Calculations on the gas-phase dissociative electron attachment e⁻ + Zr(NCO)(NMe2)3 → Zr(NCO)(NMe2)2 + NMe2⁻ with PBE0-D3(BJ)//ωB97X-D3(BJ) (remark: not checked against measurements) yield a thermochemical threshold energy at 0 K of 3.31 eV. Calculations on the gas-phase dissociative electron attachment e⁻ + AsMe2(tBu) → AsMe2 + tBu⁻ with r2SCAN-D4//ωB97X-D3(BJ) (remark: not checked against measurements) yield a thermochemical threshold energy at 0 K of 2.36 eV. With ωB97M-V//ωB97X-D3(BJ), we obtain for the gas-phase ion-pair formation e⁻ + SiMe3(hfac) → SiMe2(hfac)⁺ + CH3⁻ + e⁻ (hfac: hexafluoroacetylacetonato) (remark: not checked against measurements) a thermochemical threshold energy at 0 K of 8.54 eV. Calculations on the gas-phase dissociative ionization e⁻ + Sn(iPr)(NMe2) → Sn(NMe2)⁺ + iPr + 2 e⁻ with CCSD(T)//ωB97X-D3(BJ) (remark: not checked against measurements) yield a thermochemical threshold energy at 0 K of 8.45 eV. Calculations on the gas-phase dissociative ionization e⁻ + SiMe3(tBu) → SiMe3⁺ + tBu + 2 e⁻ with CCSD(T)//ωB97X-D3(BJ) (remark: not checked against measurements) yield a thermochemical threshold energy at 0 K of 9.85 eV. Calculations on the gas-phase dissociative electron attachment e⁻ + LaH(NMe2)2 → La(NMe2)2 + H⁻ with CCSD(T)//ωB97X-D3(BJ) (remark: not checked against measurements) yield a thermochemical threshold energy at 0 K of 2.12 eV. Calculations on the gas-phase ion-pair formation e⁻ + GaMe2Ph → GaMePh⁺ + CH3⁻ + e⁻ with CCSD(T)//ωB97X-D3(BJ) (remark: not checked against measurements) yield a thermochemical threshold energy at 0 K of 9.14 eV. With CCSD(T)//ωB97X-D3(BJ), we obtain for gas-phase negative ion formation via e⁻ + CrOCl₄ → CrOCl₃ + Cl⁻ (remark: not checked against measurements; some of this molecule's thresholds have a large triples correction) a thermochemical threshold energy at 0 K of -3.05 eV. With ωB97M-V//ωB97X-D3(BJ), we obtain for the gas-phase dissociative ionization e⁻ + W(CO)4(thf) → W(CO)3(thf) + CO⁺ + 2 e⁻ (thf: tetrahydrofuran) (remark: not checked against measurements) a thermochemical threshold energy at 0 K of 16.00 eV. Calculations on the gas-phase dissociative ionization e⁻ + Sc(NHMe)3 → Sc(NHMe)2 + NHMe⁺ (rearranged) + 2 e⁻ with r2SCAN-D4//ωB97X-D3(BJ) (remark: not checked against measurements) yield a thermochemical threshold energy at 0 K of 10.00 eV. With B2GP-PLYP-D3(BJ)//ωB97X-D3(BJ), we obtain for the gas-phase dissociative ionization e⁻ + Ru(CO)(tBu-dad) → Ru(tBu-dad)⁺ + CO + 2 e⁻ (tBu-dad: 1,4-di-tert-butyl-1,4-diazabutadiene) (remark: not checked against measurements; a ground state's spin is unsure; spin-contaminated) a thermochemical threshold energy at 0 K of 8.16 eV. With CCSD(T)//ωB97X-D3(BJ), we obtain for the gas-phase dissociative ionization e⁻ + BBr3(NHMe2) → BBr2(NHMe2) + Br⁺ + 2 e⁻ (remark: not checked against measurements) a thermochemical threshold energy at 0 K of 15.78 eV.